* trigonal GeS2 (P3121, no. 152): HSE06 calculated energy band gap 3.06 eV; vs measured: GeS2 (phase not stated): band gap 3.4 eV